Calculated properties

r²SCAN predicts that CdCN2 (space group R-3m) (+1.5% shear strain between [0001] and [11-20]) (remark: without LO-TO splitting) has a maximum zone-center phonon frequency (no LO-TO splitting) of 2075 cm-1.
MACE-MPA-0 (machine-learned potential) gives Al1 Ir2 Mo1 (space group P4/mmm) (in the MoNi<sub>2</sub>Al lattice) (remark: without LO-TO splitting) a maximum zone-center phonon frequency (no LO-TO splitting) of 464 cm-1.
PBEsol predicts that Ag1 Cu1 Ga1 (space group P-6m2) (remark: without LO-TO splitting) has a maximum zone-center phonon frequency (no LO-TO splitting) of 213 cm-1.
PBEsol gives I4 Na1 Rb2 Tl1 (space group P2/m) (remark: without LO-TO splitting) a maximum zone-center phonon frequency (no LO-TO splitting) of 112 cm-1.
rVV10 predicts that Br1 I1 Pb1 (space group P2<sub>1</sub>/m) (ε<sub>biax</sub> = +2% in the (100) plane, all other strains zero) (remark: without LO-TO splitting) has a maximum zone-center phonon frequency (no LO-TO splitting) of 113 cm-1.
MACE-MPA-0 (machine-learned potential) gives manganese aluminium boride MAB phase ((001)-plane biaxial strain: +2%) (remark: without LO-TO splitting) a maximum zone-center phonon frequency (no LO-TO splitting) of 755 cm-1.
HSE06 gives manganese metastannate (MnSnO<sub>3</sub>) (space group R-3) (in the MgSnO<sub>3</sub> lattice) (remark: without LO-TO splitting) a maximum zone-center phonon frequency (no LO-TO splitting) of 685 cm-1.
PET-OMAD-S (machine-learned potential) predicts that ordered In<sub>0.5</sub>Ga<sub>0.5</sub>N (space group P3m1) (-1% uniaxial deformation along [0001]) (remark: without LO-TO splitting) has a maximum zone-center phonon frequency (no LO-TO splitting) of 646 cm-1.